HCl-adsorbed a-HfO₂ (0.8 HCl/nm², initially bare surface), periodic surface cell, 1.20 nm² in area | r²SCAN+rVV10 (remark: from a provisional projection; one patch of a glass that a learned potential made) | mean ICOHP in the starting surface of the oxygen–hafnium back bonds that remain intact, surface O subsequently bonded to 1 added H: -6.79 eV | final-state average ICOHP of the unbroken back bonds to Hf of surface O atoms having 1 added H neighbours: -4.23 eV